Simulation summary

AlGa2P2As (Imm2, #44)
functional: LDA+SOC
theoretical E_gap: 1.30 eV

NiAl2 (I4/mmm, #139), -0.5% biaxial strain in the (001) plane
functional: DFT-PBEsol
a-axis length: 3.127 Å
c lattice constant: 8.036 Å
mass density: 4.762 g/cm3
mean distance to the closest neighbouring atom: 2.530 Å
shortest bond length from Al to its first coordination sphere: 2.522 Å
longest Al–X distance (X = first-shell neighbor): 2.757 Å